TiVSi₂ (Cmmm) (+3% uniaxial strain along [001], other dimensions held) was studied in DFT (LDA), where its calculated band gap equals 0.0 eV.
Within PET-MAD-S 1.6 (machine-learned potential), Ga4N2PAs (I-42m) (+3% biaxial strain in the (110) plane, other dimensions held) is found to have an energy relative to the unstrained cell of 23.09 meV/atom and a mean in-plane stress, positive in tension of 7.149 GPa.
ZnHg₂Mg₃Te₆ (P3m1) was studied in PET-MAD-S 1.6 (machine-learned potential), where its bulk modulus equals 37 GPa.
CuAu-type copper indium selenide was studied in revPBE, where its calculated band gap equals 0.0 eV. In experiments on CuInSe2 (chalcopyrite, I-42d), the band gap is 1.0 eV (direct).